Computed values

Compound & Symmetry & Case & Functional & Remark & Si–Zn bond-stretching force constant (closest Zn atom among the neighbours of Si and of its original site) [eV/Å²] \\
\hline
indium gallium zinc oxide (ZnInGaO4) & #160 & Si_O center, ordered supercell, O site with 1 Zn + 3 In neighbours, charge state +4, Si relaxed off-site (interstitial–vacancy-like) & PBEsol & its small supercell probably lowers the symmetry; rough, as an atom is too loosely held to be harmonic & 1.0 \\